Calculated properties

Formula; Space group; Method; Result
iridium(III) bromide (IrBr3); P-31m, no. 162; r2SCAN + spin-orbit coupling; "valence spin splitting 0.00 meV; valence spin splitting coefficient α 0.00 eV Å; conduction spin splitting 0.00 meV; conduction spin splitting coefficient α 0.00 eV Å"
As2O8Rb2Th; P21/c, no. 14; r²SCAN; energy of formation -2.31 eV per atom
Mo2SiV; Ama2, no. 40; r²SCAN; "plasma frequency 4.29 eV; rms Fermi velocity 4.64 ×10⁵ m/s; resistivity times mean free path 12.6 ×10⁻¹⁶ Ω m²; lowest plasma frequency 4.11 eV; highest plasma frequency 4.59 eV; resistivity times mean free path along best axis 11.1 ×10⁻¹⁶ Ω m²"
C14H11N3S; C2; r2SCAN+rVV10; "nearest neighbours (H–N) 1.02 Å; nearest neighbours (C–H) 1.08 Å; nearest neighbours (C–N) 1.31 Å; nearest neighbours (C–C) 1.38 Å; nearest neighbours (N–N) 1.38 Å; nearest neighbours (C–S) 1.66 Å"
F3Tl2; C2/m, no. 12; r²SCAN; "electron mass (at 22° from c) 0.48 m_e; electron mass (along b) 0.73 m_e; electron mass (at 11° from [101]) 2.1 m_e"
LiPrPtSn; F-43m, no. 216; r²SCAN; energy of formation -0.91 eV per atom
Sr2FeZrO6; P4/mmm; r2SCAN+U; "permittivity at 633 nm (ε1) 4.3; permittivity at 633 nm (ε2) 1.8"
CuNbNi; P-6m2, no. 187; r²SCAN; "interband ε2 (3 eV) 19; interband ε2 (5 eV) 8.7"
GeH2O4Sr; I-42d, no. 122; r²SCAN; "field gradient Vzz (Sr) 0.084 ×10²¹ V/m²; field gradient's asymmetry (Sr) 0.00; quadrupole coupling size (Sr) 0.620 MHz; highest NQR line (Sr) 0.103 MHz; field gradient Vzz (Ge) -1.04 ×10²¹ V/m²; field gradient's asymmetry (Ge) 0.00"
CeH2Cl; P-3m1; r2SCAN+rVV10; magnetisation 0.18 T
F9O3V4; P1, no. 1; r2SCAN + spin-orbit coupling; "magnetic anisotropy constant 0.029 MJ/m³; magnetic anisotropy energy 0.0092 meV per magnetic atom; spin magnetisation 0.29 T"
BaFe2I8; C2/m, no. 12; r2SCAN+U+rVV10; "field gradient Vzz (Ba) -7.21 ×10²¹ V/m²; field gradient's asymmetry (Ba) 0.32; quadrupole coupling size (Ba) 41.1 MHz; highest NQR line (Ba) 20.9 MHz; field gradient Vzz (Fe) -2.36 ×10²¹ V/m²; field gradient's asymmetry (Fe) 0.06"
Ba2PdPtZn6; Fm-3m, no. 225; r²SCAN; "mean Bader basin volume (Ba) 28.5 Å³; mean Bader basin volume (Pd) 23.1 Å³; mean Bader basin volume (Pt) 27.1 Å³; mean Bader basin volume (Zn) 21.1 Å³"
AuLaSrZn; P4mm, no. 99; r²SCAN; "electrons per atom (filled shells, Zn 3d) 10; band centre from the Fermi level (filled shells, Zn 3d) -7.24 eV"
MgPtZn; Amm2, no. 38; r²SCAN; "width of hyperbolic range 0.00 eV; mean interband ε2 from 800 to 2500 nm 38"
ordered CdSn0.5Si0.5As2; I-42m, no. 121; r2SCAN+rVV10; "electrons per atom (filled shells, Cd 4d) 10; band centre from the Fermi level (filled shells, Cd 4d) -8.71 eV; electrons per atom (filled shells, Sn 5s) 1.3; band centre from the Fermi level (filled shells, Sn 5s) -8.16 eV; electrons per atom (filled shells, Sn 5p) 2.2; electrons per atom (filled shells, Si 3p) 2.4"
AlB2-type thorium disilicide; -; r²SCAN; states at the Fermi level 0.43 per eV per atom
CaLaMnNbO6; Pc, no. 7; r2SCAN+U; "elastic constant (C11) 243 GPa; elastic constant (C12) 111 GPa; elastic constant (C13) 108 GPa; elastic constant (C22) 229 GPa; elastic constant (C23) 110 GPa; elastic constant (C33) 220 GPa"
Ir5Mo4Nb; P4/mmm, no. 123; r²SCAN; "absorption of a small sphere in water (400 to 700 nm) 8.0 μm²/μm³; absorption of a small sphere in water (700 to 1350 nm) 3.8 μm²/μm³"
Bi2CrSe4; C2/m, no. 12; r2SCAN+rVV10; "resistivity times mean free path along worst axis 215 ×10⁻¹⁶ Ω m²; spin polarisation of current 100 %"
K2CdCl4; Pbam; r2SCAN+rVV10 shifted to the HSE06 gap; "refractive index at long wavelengths 1.67; electronic permittivity 2.79; refractive index at 589 nm 1.69; birefringence at long wavelengths 0.012; birefringence at 589 nm 0.013; Abbe number 42"
AsAu2InSe4; P1, no. 1; r2SCAN+rVV10 shifted to the HSE06 gap; "refractive index at long wavelengths 3.35; electronic permittivity 11.2; refractive index at 589 nm 4.38; birefringence at long wavelengths 0.506; birefringence at 589 nm 0.957; onset of direct absorption at 1 per μm 1.54 eV"
La2Pt6CuB; R-3m; r²SCAN; "absorption of a small sphere in water (400 to 700 nm) 16 μm²/μm³; absorption of a small sphere in water (700 to 1350 nm) 4.8 μm²/μm³"
IO6PbRb; P6322, no. 182; r²SCAN; "electron mass (in the ab plane) 0.47 m_e; electron mass (along c) 1.2 m_e"